Simulation summary

r²SCAN gives MgPt₅Ag₂ in I4/mmm, no. 139 a nearest neighbours (Mg–Pt) of 2.75 Å, a nearest neighbours (Pt–Pt) of 2.75 Å and a nearest neighbours (Ag–Ag) of 2.80 Å.
r2SCAN+rVV10 predicts that C₁₈H₉F₄N₃O₄ in P1̄, no. 2 has a nearest neighbours (C–H) of 1.07 Å, a nearest neighbours (N–N) of 1.13 Å, a nearest neighbours (C–C) of 1.21 Å, a nearest neighbours (C–O) of 1.21 Å, a nearest neighbours (C–F) of 1.33 Å and a nearest neighbours (C–N) of 1.39 Å.
r2SCAN+rVV10 predicts that RbAgBrCl in Cmcm has a nearest neighbours (Ag–Cl) of 2.57 Å, a nearest neighbours (Ag–Br) of 2.81 Å and a nearest neighbours (Rb–Cl) of 3.38 Å.
r2SCAN+U+rVV10 gives Rb2WOCl5 in I4mm a nearest neighbours (W–O) of 1.71 Å, a nearest neighbours (W–Cl) of 2.41 Å and a nearest neighbours (Rb–Cl) of 3.45 Å.
r²SCAN gives Ca₃Zn₂Ge₄ in C2/m, no. 12 a nearest neighbours (Zn–Ge) of 2.52 Å and a nearest neighbours (Ca–Ge) of 2.96 Å.
r²SCAN predicts that LaCo₈P₅ in Pmmn, no. 59 has a nearest neighbours (Co–P) of 2.12 Å and a nearest neighbours (La–Co) of 3.06 Å.
r2SCAN+rVV10 predicts that C₂₆H₃₆N₂O₁₂Zn₃ in P1̄, no. 2 has a nearest neighbours (H–C) of 1.08 Å, a nearest neighbours (C–O) of 1.23 Å, a nearest neighbours (N–C) of 1.35 Å, a nearest neighbours (C–C) of 1.38 Å and a nearest neighbours (Zn–O) of 1.94 Å.
r²SCAN gives MgCrV₃S₈ in R3m, no. 160 a nearest neighbours (V–S) of 2.32 Å, a nearest neighbours (Mg–S) of 2.37 Å and a nearest neighbours (Cr–S) of 2.41 Å.
r²SCAN predicts that Ca3Rh2Si2 in Pbcm has a nearest neighbours (Rh–Si) of 2.43 Å, a nearest neighbours (Ca–Si) of 2.92 Å and a nearest neighbours (Ca–Rh) of 2.93 Å.
r2SCAN+rVV10 gives RbTa₂Se₄ in C2/m, no. 12 a nearest neighbours (Ta–Se) of 2.59 Å and a nearest neighbours (Rb–Se) of 3.33 Å.
r²SCAN gives CuAuGa₂ in Imm2, no. 44 a nearest neighbours (Cu–Ga) of 2.52 Å, a nearest neighbours (Ga–Ga) of 2.52 Å and a nearest neighbours (Au–Ga) of 2.64 Å.
r²SCAN gives Ca₂TaIr₄Si₃ in P4̄m2, no. 115 a nearest neighbours (Ir–Si) of 2.41 Å, a nearest neighbours (Ta–Ir) of 2.52 Å and a nearest neighbours (Ca–Si) of 3.14 Å.